First-principles data

When Al1 Ga1 P2 (C2/m) is calculated with SG4, the G$_{VRH}$ is 45.70 GPa, the Young's modulus (Voigt–Reuss–Hill average) is 115.1 GPa, the polycrystalline Poisson's ratio ν (Hill average) is 0.259, the estimated Vickers hardness (empirical correlation) is 6.901 GPa and the v$_{L}$ (polycrystal) is 6.595 km s⁻¹. We ran PET-OMat-S+D3(BJ) (machine-learned potential) on Cu1 Sb1 Se1 Te1 (R$\bar{3}$m) and found that its G$_{VRH}$ is 14.79 GPa, its Young's modulus (Voigt–Reuss–Hill average) is 39.76 GPa, its elastic tensor component C$_{11}$ is 74.51 GPa, its elastic tensor component C$_{12}$ is 34.17 GPa, its elastic tensor component C$_{13}$ is 27.54 GPa and its elastic tensor component C$_{33}$ is 59.62 GPa. When Ni7 Pd1 (P$\bar{6}$m2) is calculated with MACE-MPA-0 (machine-learned potential), the G$_{VRH}$ is 77.48 GPa, the Young's modulus (Voigt–Reuss–Hill average) is 205.3 GPa, the elastic tensor component C$_{11}$ is 314.9 GPa, the elastic tensor component C$_{12}$ is 157.9 GPa, the elastic tensor component C$_{13}$ is 119.0 GPa and the elastic tensor component C$_{33}$ is 335.2 GPa. We ran DFT-r2SCAN on Cu1 Ge1 In1 S4 (I$\bar{4}$) and found that its G$_{VRH}$ is 22.48 GPa, its Young's modulus (Voigt–Reuss–Hill average) is 57.59 GPa, its elastic tensor component C$_{11}$ is 62.81 GPa, its elastic tensor component C$_{12}$ is 25.64 GPa and its elastic tensor component C$_{13}$ is 39.10 GPa.